Calculated properties

r2SCAN meta-GGA predicts that TaNbAsP [Imm2] (biaxially strained by +1.5% in the (001) plane) (remark: doubtful: the average over energy may be far from the value at the Fermi level itself, and can even change the other way) has a density of electronic states g(E) within roughly 0.2 eV on either side of the Fermi level of 0.155 states/eV per atom.

DFT (PBE) predicts that a 2D sheet of HfVSe₄ (lattice fixed to that of HfVS₄) has a density of electronic states g(E) within roughly 0.2 eV on either side of the Fermi level of 0.467 states/eV per atom, a near-E_F spin polarization of 49.72 % and a max. atomic spin moment m_s of 1.045 μ_B.

PBE+rVV10L gives Pb₂TiVO₆ [P4/mmm] a density of electronic states g(E) within roughly 0.2 eV on either side of the Fermi level of 0.292 states/eV per atom.

DFT (PBEsol) gives CuCoNi₂ [R3̄m] a density of electronic states g(E) within roughly 0.2 eV on either side of the Fermi level of 1.075 states/eV per atom, a ⟨v_F⟩ of 3.096 10⁵ m/s, a near-E_F spin polarization of -67.85 %, a max. atomic spin moment m_s of 1.666 μ_B, a free-carrier plasma energy averaged over all directions of 6.406 eV and an ω_p (basal plane) of 6.676 eV.

revTPSS predicts that PbSi3CGe3 [Pmm2] (+2% biaxial strain in the (100) plane, other dimensions held) has a density of electronic states g(E) within roughly 0.2 eV on either side of the Fermi level of 0.200 states/eV per atom.

PW91 gives C15 ScAl2 [Fd-3m] a density of electronic states g(E) within roughly 0.2 eV on either side of the Fermi level of 0.604 states/eV per atom.

r2SCAN meta-GGA gives Co₂PdNiGe₄ [Pm] (biaxially strained by +1.5% in the (001) plane) a density of electronic states g(E) within roughly 0.2 eV on either side of the Fermi level of 0.389 states/eV per atom.

DFT (PBE) gives LiNbNCl [P6̄m2] (6 GPa) a density of electronic states g(E) within roughly 0.2 eV on either side of the Fermi level of 0.491 states/eV per atom.

LDA (VWN) gives La₂Au₄AgPb [R3̄m] a density of electronic states g(E) within roughly 0.2 eV on either side of the Fermi level of 0.401 states/eV per atom.

rSCAN gives TiNbAlC [P6̄m2] (biaxially strained by -0.8% in the (0001) plane) a density of electronic states g(E) within roughly 0.2 eV on either side of the Fermi level of 0.319 states/eV per atom.

DFT-LDA predicts that MoRuSi [F4̄3m] has a density of electronic states g(E) within roughly 0.2 eV on either side of the Fermi level of 0.175 states/eV per atom and a ⟨v_F⟩ of 3.755 10⁵ m/s.

DFT-LDA predicts that MoRu [P-6m2] (at 2.5 GPa) has a density of electronic states g(E) within roughly 0.2 eV on either side of the Fermi level of 0.897 states/eV per atom and a ⟨v_F⟩ of 5.098 10⁵ m/s.

DFT (PBE) predicts that Ru₂Co₂PtAl₅ [P4mm] (uniaxial [001] strain of -2.4%) has a density of electronic states g(E) within roughly 0.2 eV on either side of the Fermi level of 0.449 states/eV per atom, a near-E_F spin polarization of 2.44 %, a max. atomic spin moment m_s of 0.370 μ_B, an energy relative to the unstrained structure of 6.331 meV per atom and a uniaxial stress (+ tensile, − compressive) of -6.383 GPa.

optB88-vdW gives a 2D sheet of CrTaSe₄ (+0.8% uniaxial strain along the shortest lattice vector) a density of electronic states g(E) within roughly 0.2 eV on either side of the Fermi level of 0.353 states/eV per atom, a near-E_F spin polarization of 8.31 % and a max. atomic spin moment m_s of 2.539 μ_B.

WC predicts that rock-salt ZrN (under biaxial strain of +2.4% in the (001) plane, other dimensions fixed) has a density of electronic states g(E) within roughly 0.2 eV on either side of the Fermi level of 0.344 states/eV per atom, a ⟨v_F⟩ of 9.852 10⁵ m/s, an energy relative to the unstrained structure of 27.72 meV per atom and an avg. in-plane stress (+ = tension) of 14.05 GPa.

DFT (PBEsol) predicts that PbSi₂ [P3m1] has a density of electronic states g(E) within roughly 0.2 eV on either side of the Fermi level of 0.107 states/eV per atom.